{"compound": "CdZn5S6", "space_group": "R3m", "system": "-1% uniaxial strain along [0001]", "method": "Stillinger-Weber (force field)", "atomic volume [A^3/atom]": 21}
{"compound": "Hf5ZrN6", "space_group": "P2/m", "system": "-1% uniaxial strain along [010]", "method": "DFT (PBEsol)", "atomic volume [A^3/atom]": 11}